rock-salt NiO
functional: GGA-PBE
remark: doubtful
N(E) within ~0.2 eV of EF: 0.945 states/eV per atom
mean Fermi velocity ⟨vF⟩: 4.106 10⁵ m/s

half-Heusler LuAuSn, uniaxial strain ∥ [001]: +0.8%
functional: PW91
N(E) within ~0.2 eV of EF: 0.078 states/eV per atom

Co2SiGe (P4/mmm)
functional: LDA
N(E) within ~0.2 eV of EF: 0.961 states/eV per atom
mean Fermi velocity ⟨vF⟩: 2.829 10⁵ m/s
spin polarization near the Fermi level: -35.79 %
max. atomic spin moment ms: 0.350 Bohr magnetons

PbGe7 (Pmm2)
functional: GFN1-xTB (tight binding)
N(E) within ~0.2 eV of EF: 0.051 states/eV per atom

Cu5FBr4 (I4/mmm), pressure: 9 GPa
functional: rVV10
N(E) within ~0.2 eV of EF: 0.082 states/eV per atom

PbMnAs2 (R3m), pressure: 4 GPa
functional: GGA-PBEsol
N(E) within ~0.2 eV of EF: 0.564 states/eV per atom
mean Fermi velocity ⟨vF⟩: 4.214 10⁵ m/s
spin polarization near the Fermi level: -7.12 %
max. atomic spin moment ms: 3.194 Bohr magnetons

Al2B2N3P (P-6m2)
functional: rev-vdW-DF2
remark: doubtful
N(E) within ~0.2 eV of EF: 0.097 states/eV per atom

CuTe, nanosheet
functional: r²SCAN
remark: doubtful
N(E) within ~0.2 eV of EF: 0.304 states/eV per atom